Calculated properties

With DFT-HSE06, we obtain for C on the N site (site 2 of 2) in arsenopyrite-type IrN2 (1 in every 24 substituted) (remark: doubtful: it includes the strain energy of another functional's geometry) a substitution energy of 1.17 eV. Calculations on Ni2AuCuSn4 (P-3m1, #164) with AM05 yield a density of states within about 0.2 eV of the Fermi level of 0.432 states/eV per atom. Calculations on the (010) surface of La5YSb6 (C2/m) (20.4 Å film) with DFT-HSE06 yield a work function of 3.62 eV. With DFT-PBEsol, we obtain for V4Co4SiGe3 (P-43m, #215) a volume of 13.3 Å³/atom. Calculations on YbAu3(100) (Pmmn, #59) (thickness t = 7.4 Å) with DFT-r2SCAN yield a work function of 4.02 eV. In the lab, TiO2 (rutile, P42/mnm) shows an electron affinity of 3.9 eV (approximate). Calculations on rutile TiO2(110) (P42/mnm, #136) (thickness t = 6.5 Å) with DFT-HSE06 yield an electron affinity of 4.56 eV. With DFT-r2SCAN, we obtain for a neutral Ge vacancy (next to 3 Ni and 6 Ti) in TiNiGe (P31m, #157) (27-atom simulation cell) a density of states within about 0.4 eV of the Fermi level of 0.747 states/eV per atom. With DFT (LDA), we obtain for SrAuGa2Sn(100) (Imm2, #44) (thickness t = 8.7 Å) a work function of 4.03 eV. With DFT-r2SCAN, we obtain for Zr substituting for Ti in TiMo2 (I4/mmm) (1 in 9) a substitution energy of 0.45 eV. Calculations on ordered Hg0.75Zn0.25S (Cm, #8) with HISS+SOC yield a theoretical smallest direct gap of 1.301 eV and a hole mass (harmonic mean over directions) of 0.300 m_e. With DFT-r2SCAN, we obtain for Pt on the Rh site (site 2 of 3) in Mg4FeRh5 (P4/mmm, #123) (20% Pt doping) a density of states within about 0.4 eV of the Fermi level of 0.512 states/eV per atom, a spin polarisation near the Fermi level of -14.31 %, a net spin moment of the cell of 4.309 μB and a largest spin moment on one atom of 3.437 μB. Calculations on a sheet of BiRhBr6 (C2) (2 layers) with r2SCAN+rVV10 yield a mean electron effective mass of 5.17 m_e. With SevenNet-0 (machine-learned potential), we obtain for MnFe5GeGa (Amm2) (remark: doubtful) an energy of mixing from Mn6GeGa and Fe6GeGa in the Amm2 structure of 9.974 meV/atom. With r2SCAN+SOC, we obtain for Al substituting for Ti in A15 Ti3Ir (Pm-3n) (1 in 24) a density of states within about 0.4 eV of the Fermi level of 1.165 states/eV per atom. With DFT-r2SCAN, we obtain for Si substituting for Al in Sc2GaAlN4 (Cm) (1 in 4) a lattice constant a of 11.32 Å, a lattice constant b of 3.342 Å, a lattice constant c of 6.059 Å, a mean distance from the doped site to its 4 nearest neighbours of 1.776 Å and a change in volume per atom of -0.552 %. With MACE-MPA-0 (machine-learned potential), we obtain for the (11-20) surface of PdPt2Sb2 (R-3m) (8.0 Å film) a surface energy of 0.90 J/m2. With optPBE-vdW, we obtain for a neutral Ba self-interstitial in Ba5Ge2Bi (I4/mcm, #140) (32-atom supercell, elemental reference states) (remark: doubtful: it includes the strain energy of another functional's geometry) a formation energy of 1.78 eV. With r2SCAN+rVV10, we obtain for CaPbHf2O6 (Imm2, #44) a theoretical widest gap near the Fermi level of 3.780 eV and a theoretical gap between filled and empty levels of 3.780 eV. Calculations on Cu on the Mn site in Ca2MnSe3 (Cmcm, #63) (1 in every 6 substituted) with DFT-HSE06 yield a theoretical widest gap near the Fermi level of 2.007 eV, a net spin moment of the cell of 24 μB and a largest spin moment on one atom of 4.377 μB. With DFT (LDA), we obtain for O on the N site (site 2 of 3) in Mg3CrN4 (Pmn21, #31) (1 in every 16 substituted) (remark: doubtful: it includes the strain energy of another functional's geometry) a substitution energy of -2.87 eV. With DFT-PBEsol, we obtain for Rb2MnHgCl6(100) (Fm-3m, #225) (thickness t = 7.2 Å) (remark: not the ground state) a net magnetic moment of 0.30 μB/atom. Calculations on the (100) surface of Ru3Rh (Imm2) (6.7 Å film) with DFT-PBEsol yield a surface energy of 3.60 J/m2. Calculations on Al8N4P2SbAs (Pm, #6) with DFT-r2SCAN yield a volume of 15.5 Å³/atom. With DFT (LDA), we obtain for In on the Pd site (next to 3 Ga and 6 La) in LaPdGa (P-62m, #189) (16.7% In doping) a density of states within about 0.4 eV of the Fermi level of 0.650 states/eV per atom. With DFT-HSE06, we obtain for CsRbVF2Br4 (I-4m2) a volume of 33.0 Å³/atom. With DFT-HSE06, we obtain for ordered GaAs0.5Sb0.5(001) (P21, #4) (thickness t = 10.9 Å) a work function of 3.89 eV. With WC, we obtain for ordered CuI0.5Cl0.5 (P-4m2, #115) (remark: doubtful: it includes the strain energy of another functional's geometry) an energy of mixing from CuI and CuCl in the F-43m structure of 27.12 meV/atom. Calculations on AlB2(11-20) (P6/mmm, #191) (thickness t = 4.5 Å) with r2SCAN+D3(BJ) (remark: doubtful) yield a work function of 5.02 eV. Calculations on Sb on the Ca site in pyrochlore Ca2Ta2O7 (1 in every 8 substituted) with vdW-DF2 yield a net spin moment of the cell of 0.996 μB and a largest spin moment on one atom of 0.134 μB. With vdW-DF3-opt2, we obtain for Ni6BSi2 (P31m, #157) a density of states within about 0.4 eV of the Fermi level of 0.478 states/eV per atom. Calculations on a neutral As-on-P antisite in In2BPAs2 (Imm2, #44) (30-atom simulation cell) with DFT-PBEsol yield a density of states within about 0.4 eV of the Fermi level of 0.122 states/eV per atom. With DFT-r2SCAN, we obtain for TaNb5Se24I2 (Cccm, #66) a volume of 28.5 Å³/atom.